Simulation summary

| Formula | Space group | Theory | Remark | Result |
|---|---|---|---|---|
| MgAl2S4 (2L) | - | r2SCAN+rVV10 | - | out-of-plane interlayer stiffness 43.3 GPa/nm; interlayer shear force constant per unit area 12.0 GPa/nm; vertical separation Δz from the lower layer's top atom to the upper layer's bottom atom 3.25 Å |
| rutile IrO2(100)/orthorhombic V3B4(001) | - | r2SCAN+rVV10 | - | ideal work of separation 5.28 J/m^2; shortest interatomic distance across the interface 1.77 Å; ΔΦ (IrO2 relative to V3B4) 1.94 eV |
| zinc-blende ZnTe(110)/orthorhombic GeS(100) | - | r2SCAN+rVV10 | - | ideal work of separation 0.250 J/m^2; shortest interatomic distance across the interface 3.52 Å; interface dipole potential -0.0621 eV |
| monoclinic ZnWO4(010) on top of columbite MgNb2O6(010) | - | r2SCAN+rVV10 with HSE06 band edges | - | valence band offset of ZnWO4 with respect to MgNb2O6 -0.0981 eV; conduction band offset of ZnWO4 with respect to MgNb2O6 -0.933 eV |
| Cmcm InPO4(011) on Pnna GeAsSe(001) | - | r2SCAN+rVV10 with HSE06 band edges | - | valence band offset of InPO4 with respect to GeAsSe -2.62 eV; conduction band offset of InPO4 with respect to GeAsSe -0.367 eV |
| cubic ZnS(110) on top of orthorhombic AlInN2(100) [wurtzite (11-20)] | - | r2SCAN+rVV10 with HSE06 band edges | - | valence band offset of ZnS with respect to AlInN2 0.101 eV; conduction band offset of ZnS with respect to AlInN2 0.990 eV |
| ordered CdSn0.5Ge0.5N2 | I-4 | r²SCAN | - | bulk elastic modulus 146 GPa |
| cubic LiI(100) on top of cubic NbRuSb(110) | - | r2SCAN+rVV10 with HSE06 band edges | - | valence band offset of LiI with respect to NbRuSb -2.61 eV; conduction band offset of LiI with respect to NbRuSb 1.36 eV |
| Ni4Zn3Al6Si | P63/mmc | r²SCAN | the crystal is unstable | energy liberated by reaction with solid Al 0.23 eV per Al atom |
| P63/mmc MoSe2(0001) on P63/mmc BN(0001) | - | r2SCAN+rVV10 | - | ideal work of separation 0.349 J/m^2; shortest interatomic distance across the interface 3.48 Å; interface dipole potential 0.236 eV |
| rock-salt TbAs(100)/cubic ZnS(110) | - | r2SCAN+rVV10 | this method failed a lab check: work of separation | ideal work of separation 0.537 J/m^2 |
| hexagonal LaCu2(10-11) on hexagonal InGaO3(11-20) | - | r2SCAN+rVV10 with HSE06 band edges | this method failed a lab check: a barrier's change between two metals on one substrate | Schottky barrier Φ_n 0.0671 eV; Schottky barrier Φ_p 3.23 eV |